Within r2SCAN on HSE06 geometries, a Ge_Al-Si_Al pair in AlN (charge -1, spin 1/2, about Cs symmetry, nucleus: N with 3 Al at 1.83 to 1.87 Å and 1 Ge at 2.03 Å, 2.03 Å from the atom with the most spin, mean of 2 alike) (remark: this charge is never the stable one; in a test radical the isotropic part was over 25% off the all-electron value) is found to have an isotropic ¹⁴N hfcc of 8.96 MHz and an axial part b of the ¹⁴N hyperfine interaction (A∥ = a_iso + 2b) of 2.19 MHz. Within r2SCAN on HSE06 geometries, F on O's site next to N on O's site in Si2N2O (Cmc21) (charge +1, spin 1/2, about Cs symmetry, nucleus: N with 3 Si at 1.68 to 1.74 Å, 2.64 Å from the atom with the most spin, mean of 2 alike) (remark: in a test radical the isotropic part was over 25% off the all-electron value) is found to have an isotropic ¹⁴N hfcc of 9.70 MHz and an axial part b of the ¹⁴N hyperfine interaction (A∥ = a_iso + 2b) of 2.98 MHz.